First-principles data

According to WC, a freestanding sheet of VWSe4 (fixed NbWSe4 cell) has an electronic density of states near the Fermi level (within about 0.2 eV) of 0.627 states/eV per atom. According to DFT (LDA), TaNb2C3 in P-3m1 (on the lattice of TaNb2N3) has an electronic density of states near the Fermi level (within about 0.2 eV) of 0.328 states/eV per atom. According to DFT-PBEsol, hexagonal CoNi4Cu5 in #187 ((0001)-plane biaxial strain: -0.75%) (remark: doubtful) has an electronic density of states near the Fermi level (within about 0.2 eV) of 1.124 states/eV per atom, an energy relative to the unstrained structure of 2.201 meV/atom and an avg. in-plane stress (+ = tension) of -3.500 GPa. According to PW91, trigonal NbCrCN in #156 (fixed NbMoCN cell) (remark: doubtful) has an electronic density of states near the Fermi level (within about 0.2 eV) of 0.557 states/eV per atom and a Fermi-surface average of vF of 2.152 10⁵ m/s. According to DFT-PBE, RuPtNiSi6 in Imm2 has an electronic density of states near the Fermi level (within about 0.2 eV) of 0.246 states/eV per atom. According to PBE+D3(BJ), hexagonal BiP (bismuth phosphide) in #187 has an electronic density of states near the Fermi level (within about 0.2 eV) of 0.470 states/eV per atom and an energy relative to the R3m phase of 182.7 meV/atom. At the SCAN level, tetragonal MgSc2Ga2 in #127 shows an electronic density of states near the Fermi level (within about 0.2 eV) of 0.646 states/eV per atom. According to DFT-PBE, hexagonal ZrNiCu in #189 has an electronic density of states near the Fermi level (within about 0.2 eV) of 0.749 states/eV per atom. According to DFT (LDA), tetragonal Be3MnCoZn3 in #115 (+1.5% [110]/[001] shear strain) has an electronic density of states near the Fermi level (within about 0.2 eV) of 0.498 states/eV per atom, a spin polarisation near the Fermi level of 12.45 %, a largest atomic spin magnetic moment of 1.605 μ_B, an energy relative to the unstrained structure of 0.764 meV/atom and a stress in shear of 1.615 GPa. At the DFT-PBEsol level, rhombohedral ZrVWC2 in #160 ((0001)-plane biaxial strain: +2.4%) (remark: doubtful: the k-mesh, or the interpolation on it, may be too coarse) shows an electronic density of states near the Fermi level (within about 0.2 eV) of 0.319 states/eV per atom. According to DFT (LDA), rhombohedral ScNbPS2 in #160 has an electronic density of states near the Fermi level (within about 0.2 eV) of 0.455 states/eV per atom. At the DFT (LDA) level, tetragonal ZrCuPb2 in #129 ((001)-plane biaxial strain: +2.4%) shows an electronic density of states near the Fermi level (within about 0.2 eV) of 0.516 states/eV per atom.